Computed values

The reaction O-H* + MoO2(acac)2 → O-MoO2(acac)* + Hacac (MoO2(acac)2 = bis(acetylacetonato)dioxomolybdenum) on O-covered TiN(111) (1 ML O in the sites the next N layer would occupy), 1/3 of the O carrying H (A = 1.62 nm² per cell) was studied in rev-vdW-DF2//r2SCAN+rVV10 (remark: r2SCAN+rVV10 missed its lab check on barriers; a structure isn't fully relaxed; other bonds change too; the path was followed in a higher electronic state), where its TS energy relative to separated reactants equals 0.14 eV.
The reaction [C3H4F3S]* + HfCl4 → Cl* + [C3H4F3S]HfCl3 at a full inhibitor layer of CF3C2H4SH (bound by CF3C2H4SH → C3H4SF3* + ½ H2; 6.1 per nm²), less one molecule per cell, on clean copper (111) surface (A = 1.48 nm² per cell) was studied in rev-vdW-DF2//r2SCAN+rVV10 (remark: not checked against measurements; from a constrained structure, not a true saddle; the reference layer relaxed to a lower form), where its TS energy relative to separated reactants equals 1.97 eV and its E_a from the adsorbed state equals 2.32 eV.